1. (100) tetragonal GeSi5 surface (No. 119), film thickness: 3.9 Å, termination: H: HSE06@PBE electron affinity (EA) 2.59 eV
2. Rb2ZrF6 (P-3m1): DFT-PBEsol highest phonon frequency at q = 0 for the cell used in the calculation 566.1 cm-1
3. (100) tetragonal GaAl2As3 surface (No. 119), film thickness 4.0 Å: DFT-PBEsol IP 5.53 eV
4. InGaAsSb (P3m1), Sn substituting for In, 11.1% Sn: DFT-PBEsol calculated gap between the highest occupied and lowest unoccupied levels 0.000 eV
5. (100) tetragonal WP surface (No. 109), film thickness 6.4 Å: DFT-r2SCAN E_vac − EF 4.94 eV
6. trigonal Ga6P5As (No. 156), point defect O_{i}^0, 36-atom supercell, elemental reference states: DFT-r2SCAN formation enthalpy -1.19 eV
7. orthorhombic PtPdAlZn (No. 69): DFT (LDA) (remark: doubtful: it includes the strain energy of another functional's geometry) alloy formation enthalpy from the Pmmm parent compounds PtPdZn2 and PtPdAl2 -16.10 meV per atom
8. trigonal CsRbNa2Be2F8 (No. 143): MS2 electron effective mass 0.60 m_e